First-principles data

- GaCuBa (space group P2_13), (100) slab: r²SCAN surface energy 0.80 J/m2
- double perovskite barium calcium tungstate (space group Fm-3m), (100) slab: r²SCAN surface energy 1.08 J/m2
- CoB (cobalt monoboride) (space group Cmcm): r²SCAN (remark: the magnetic order is undecided) largest atomic moment 0.24 μB, magnetisation 0.00 T, size of the spin polarisation at Fermi level 0.00 %, lead of parallel spins over the best other order 0.0 meV per magnetic atom
- Cu2Ta2Hf2Ge2Si4SeS (space group P4mm): r²SCAN shear modulus 89 GPa, Young's modulus 221 GPa